Simulation summary

DFT (PBEsol) run on HfO2 in Pbca, (001) surface, 10.1 Å film finished: E_surf = 1.83 J m-2
DFT (PBEsol) run on FeTeSe in #31, (100) facet, 9.4 Å slab (remark: doubtful: it includes the strain energy of another functional's geometry) finished: E_surf = 1.16 J m-2